Simulation summary

When the (0001) facet of Re4CN [P-6m2, hexagonal] is calculated with PBEsol, the WF is 5.8 eV. When the (20-1) facet of Fe7Co4Ga [P-1, triclinic] is calculated with r2SCAN, the surface energy σ is 2.4 J m⁻².